Computed values

formula  space group  case  theory  result
CeCoGe  P4/nmm  -  DFT (PBEsol)  largest atomic magnetic moment 0.62 μB; J_s 0.26 T; magnitude of the spin polarization at the Fermi level 89 %; energy of the lowest non-ferromagnetic order relative to the ferromagnetic state 5 meV per magnetic atom
In4Se3S2  C2/m, no. 12  -  HSE06 hybrid DFT  theoretical energy band gap 1.64 eV
monoclinic AlNbO4  C2/m, no. 12  -  HSE06 hybrid DFT  theoretical energy band gap 5.11 eV
UFeIr2  P4/mmm, no. 123  -  r2SCAN meta-GGA  elastic shear modulus 82 GPa; E 218 GPa
Ta5Se2  I4/mmm, no. 139  -  r²SCAN+rVV10  magnetization M 0.00 μB per atom
BaTaSe3  P63/mmc  -  r²SCAN+rVV10  elongation of the Wulff polyhedron 1.82; flatness of the Wulff polyhedron 1; Wulff-shape surface energy Σγ_hkl A_hkl/ΣA_hkl 0.459 J m-2; 5 nm particle formation energy -1.433 eV atom⁻¹; particle sphericity from the Wulff construction 0.89
Li2HfI6  R-3, no. 148  (20-25) slab  r²SCAN+D4  E_surf 0.15 J m-2
Fe6Ga  R-3m  (10-14) surface  r2SCAN meta-GGA  work function Φ 4.11 eV